Cr2Ga2SeS5 [Cm] / r2SCAN+rVV10 / calculated density 4.050 g cm⁻³ / average nearest-neighbour interatomic distance 2.312 Å / unit-cell edge length a 18.42 Å / unit-cell edge length b 3.623 Å / lattice constant c 5.935 Å / lattice angle β of the conventional cell 91.82 °